## niobium platinum germanide (NbPtGe) [Pnma]
r2SCAN meta-GGA results
average interband dielectric loss factor ε″ over the 800–2500 nm band: 29

## ordered Hf0.5Ti0.5Mn [P4/mmm]
r2SCAN meta-GGA results
average interband dielectric loss factor ε″ over the 800–2500 nm band: 20

## Zr5Ge3 [P63/mcm]
r2SCAN meta-GGA results
average interband dielectric loss factor ε″ over the 800–2500 nm band: 27

## Y6BiSb3Se2 [C2/m]
r2SCAN+rVV10 results
average interband dielectric loss factor ε″ over the 800–2500 nm band: 3.1

## Cu4Ag3Au2 [C2/m]
r2SCAN meta-GGA results
average interband dielectric loss factor ε″ over the 800–2500 nm band: 18

## scandium zirconium nitride (ScZr4N) [C2/c]
r2SCAN meta-GGA results
average interband dielectric loss factor ε″ over the 800–2500 nm band: 33

## Pd6Cu5Si [Cmmm]
r2SCAN meta-GGA results
average interband dielectric loss factor ε″ over the 800–2500 nm band: 38

## Nb3NiSi3 [C2/m]
r2SCAN meta-GGA results
average interband dielectric loss factor ε″ over the 800–2500 nm band: 40